DFT results

| compound | system | method | remark | kinetic energy of the leaving fragment in the normal direction, t = 14.19 fs [eV] | kinetic energy of the leaving fragment in the normal direction, t = 26.34 fs [eV] | kinetic energy of the leaving fragment in the normal direction, t = 42.59 fs [eV] | kinetic energy of the leaving fragment in the normal direction, t = 65.9 fs [eV] | kinetic energy of the leaving fragment in the normal direction, t = 94.03 fs [eV] | kinetic energy of the leaving fragment in the normal direction, t = 129.9 fs [eV] |
|---|---|---|---|---|---|---|---|---|---|
| amorphous HfO₂ bearing F, in a rearranged configuration | recoil ejection of HfF from the surface, centre-of-mass kick of 17.19 eV on HfF along the outward normal, anchored by 2 Hf-O and 3 Hf-F bonds, Hf 1.90 Å under the highest atom, 1.19 nm² cell, 0 K, one trajectory, fragment defined as the kicked atoms plus attached ligands, excluding any that came off | r2SCAN molecular dynamics | a learned potential made the glass | 15.25 | 12.01 | 7.62 | 3.90 | 1.93 | 1.97 |